r²SCAN gives the (0 1 0) surface plane of NiCoSi2 in Pmc2_1 (17.5 Å slab) a vacuum work function of 4.15 eV.

PBEsol predicts that the (10-10) surface plane of Sn2CuAu in P-3m1 (7.3 Å slab) has a vacuum work function of 4.25 eV.

LDA predicts that a substitutional Zn impurity at the Ga site in a sheet of GaSe (1 out of 18) (remark: doubtful) has a vacuum work function of 5.48 eV.

PBE gives the (1 1 0) surface plane of delta′-Ti2N (4.4 Å slab) a vacuum work function of 3.14 eV.

PBE predicts that the (11-20) surface plane of Ag3Au in R-3m (7.4 Å slab) has a vacuum work function of 4.32 eV.

HSEsol predicts that the (11-20) surface of AlB2P3 in P3m1 (5.1 Å film) (remark: doubtful: the run may have ended in a false, metastable or unconverged electronic or spin state) has a vacuum work function of 5.68 eV.

PBE predicts that the (100) surface of Sn in Imma (14.4 Å film) has a vacuum work function of 4.06 eV. Measurements on Sn (I41/amd) find a work function of 4.4 eV ((100) face).

PBEsol predicts that a neutral Nd vacancy in a sheet of LaNdTe6 (calculated in a cell of 32 atoms) (remark: doubtful) has a vacuum work function of 5.15 eV.

PBEsol predicts that the (1 0 0) surface plane of CuCoO4 in Cmmm (12.1 Å slab) has a vacuum work function of 7.49 eV.

PBEsol predicts that the (001) surface of CoPd in C2/m (8.7 Å film) has a vacuum work function of 4.89 eV.

PBEsol predicts that the (100) surface of TiRuO4 in Cmmm (9.7 Å film) has a vacuum work function of 5.77 eV.

LDA gives the (11-20) surface plane of Cu3Ni in R-3m (4.9 Å slab) a vacuum work function of 4.80 eV.